formula, space group, theory, specific surface energy [J/m2]
Sn3GeTe4(21-31) slab, R3m, r²SCAN+rVV10, 0.40
CdCr2Te3(102) slab, I-4m2, r²SCAN+rVV10, 0.37
Cs2ZnSnTe4(11-1) slab, C2/c, r²SCAN+rVV10, 0.25
CdZnSb4(001) slab, P41, r²SCAN, 0.29